Computed values

Compound & Case & Method & Remark & Result \\
\hline
diffusion of Ta along the coincidence interface between Rh(111) and Ti-terminated TiN(111) & matched at 16:13 surface cells, rotated by 13.9°, TiN strained by -0.4% and -0.4% & RPBE & the same calculation in r2SCAN missed its lab check; an idealized interface; metastable, as the host can rebuild around the defect & E_segr vs the solute in its ground-state site in bulk Rh (<0 = bound) 0.15 eV \\
Sn at the Σ7(321)[-111] symmetric tilt GB in fcc Rh & 1.23 solute atoms per nm² & r2SCAN meta-GGA & this method missed its lab check & energy change on moving the solute from its most stable bulk Rh site to the most stable segregation site (negative if bound) -0.28 eV \\